DFT results

* nickel germanide (space group Pnma, No. 62), lattice fixed to that of PtGe: GGA-PBEsol density of states within about 0.4 eV of the Fermi level 0.461 states/eV per atom
* La2PbTiO6 (space group R-3): PBE+U volume 15.5 Å³/atom